Formula	Symmetry	Functional	log-log slope of magnetic moment versus volume	K [GPa]
Fe2Rh3	I4/mmm	r2SCAN	0.27	218